transition-state theory on optB88-vdW//r²SCAN+rVV10 gives the reaction F* + HfCp(NMe2)3 → NMe2* + Hf(C5H5)F(NMe2)2 (HfCp(NMe2)3 = (cyclopentadienyl)tris(dimethylamido)hafnium) on fluorine-functionalized amorphous HfO2 at a coverage of 6.7 F/nm² (in-plane cell area 1.19 nm², pressure of the gas 10 Pa) (remark: r2SCAN+rVV10 missed its lab check on sticking probabilities; one patch of a glass that a learned potential made; the saddle may be that of another motion; the slab has a lower form) a base-10 logarithm of the per-site net rate in s⁻¹ at 150 °C, assuming no competing reactions of 1.2, a base-10 logarithm of the per-site net rate in s⁻¹ at 250 °C, assuming no competing reactions of 4.0, a base-10 logarithm of the per-site net rate in s⁻¹ at 350 °C, assuming no competing reactions of 4.0 and a base-10 logarithm of the per-site net rate in s⁻¹ at 450 °C, assuming no competing reactions of 3.8.